Computed values

TiZrS4 in R-3m, under 10 GPa pressure by r2SCAN → electronic DOS in a window of about ±0.4 eV centered on the Fermi energy 0.325 states/eV per atom
Pb2SnZr3O9 in P-3m1 by r²SCAN+rVV10 → atomic volume 14.3 Å^3/atom
Sn4P3 in R-3m, uniaxial strain ∥ [11-20]: -0.75% by PBE → average Poisson strain 0.226 %
InGaSe2 in P63mc, biaxial ε∥ = -1%, (0001) plane by PET-OMat-S+D3(BJ) (machine-learned potential) → atomic volume 26.6 Å^3/atom
CdZnSe2 in P-4m2 by LDA (remark: without LO-TO splitting) → maximum zone-center phonon frequency (no LO-TO splitting) 220 cm^-1
TiNbCo6 in P4/mmm, biaxial ε∥ = -1.5%, (001) plane by PET-OMat-S (machine-learned potential) → E_strained − E_unstrained 4.563 meV per atom, average in-plane normal stress (+ tensile, − compressive) -4.256 GPa
InCu7O4 in P2/m, at 4 GPa by PBEsol → distance from O to its farthest first-shell neighbor 1.853 Å, volume strain εV -5.143 %
NbO2 in I41/amd, biaxial ε∥ = +1.5%, (001) plane by PBEsol → computed band gap 0.00 eV; vs measured: unstrained NbO2 (I41/a): band gap = 0.88 eV